Simulation summary

monoclinic NiCu₄ (C2/m) was studied in DFT (PBE), where its shortest Ni–neighbor distance in the first coordination shell equals 2.528 angstrom and its longest Ni bond length in the first coordination shell equals 2.559 angstrom. IrNi7Ge2Si6 (Pm) was studied in DFT (PBE), where its shortest Ni–neighbor distance in the first coordination shell equals 2.269 angstrom and its longest Ni bond length in the first coordination shell equals 2.880 angstrom. monoclinic CoNi₃Ge₄ (Pm) was studied in DFT (PBEsol), where its shortest Ni–neighbor distance in the first coordination shell equals 2.310 angstrom and its longest Ni bond length in the first coordination shell equals 2.785 angstrom. Ni3Ga2Sn2 (Cm) was studied in DFT (PBE), where its shortest Ni–neighbor distance in the first coordination shell equals 2.456 angstrom and its longest Ni bond length in the first coordination shell equals 2.793 angstrom. monoclinic Ni₃Al₄ (C2/m) was studied in DFT (PBEsol), where its shortest Ni–neighbor distance in the first coordination shell equals 2.375 angstrom and its longest Ni bond length in the first coordination shell equals 2.491 angstrom. Within r2SCAN meta-GGA, monoclinic NiCu₅ (C2/m) is found to have a shortest Ni–neighbor distance in the first coordination shell of 2.508 angstrom and a longest Ni bond length in the first coordination shell of 2.521 angstrom. Within DFT (PBEsol), monoclinic Fe₃Ni₂ (C2/m) is found to have a shortest Ni–neighbor distance in the first coordination shell of 2.397 angstrom and a longest Ni bond length in the first coordination shell of 2.807 angstrom. Within DFT (PBEsol), monoclinic Hf₂TiNiSi₈ (Pm) is found to have a shortest Ni–neighbor distance in the first coordination shell of 2.269 angstrom and a longest Ni bond length in the first coordination shell of 2.373 angstrom. Within DFT (PBEsol), PtNiSi2 (Pm) is found to have a shortest Ni–neighbor distance in the first coordination shell of 2.318 angstrom and a longest Ni bond length in the first coordination shell of 3.031 angstrom. monoclinic RuPdNi₂Ge₄ (Pm) was studied in DFT (PBEsol), where its shortest Ni–neighbor distance in the first coordination shell equals 2.397 angstrom and its longest Ni bond length in the first coordination shell equals 2.592 angstrom. Within DFT (PBEsol), monoclinic Mn₂CoNiP₂ (P2₁/m) is found to have a shortest Ni–neighbor distance in the first coordination shell of 2.171 angstrom and a longest Ni bond length in the first coordination shell of 2.734 angstrom. monoclinic Ag₂Cu₃NiSn₂ (Pm) was studied in DFT (PBE), where its shortest Ni–neighbor distance in the first coordination shell equals 2.678 angstrom and its longest Ni bond length in the first coordination shell equals 3.111 angstrom. Within DFT (PBEsol), PdNi7Si8 (Cm) is found to have a shortest Ni–neighbor distance in the first coordination shell of 2.250 angstrom and a longest Ni bond length in the first coordination shell of 2.716 angstrom. Within DFT (PBEsol), monoclinic NiAl₂ (C2/m) is found to have a shortest Ni–neighbor distance in the first coordination shell of 2.464 angstrom and a longest Ni bond length in the first coordination shell of 2.843 angstrom. Ni2GeSi (P21) was studied in DFT (PBEsol), where its shortest Ni–neighbor distance in the first coordination shell equals 2.335 angstrom and its longest Ni bond length in the first coordination shell equals 2.945 angstrom. Within DFT (PBEsol), monoclinic PtNi₃Si₄ (Pm) is found to have a shortest Ni–neighbor distance in the first coordination shell of 2.224 angstrom and a longest Ni bond length in the first coordination shell of 2.820 angstrom.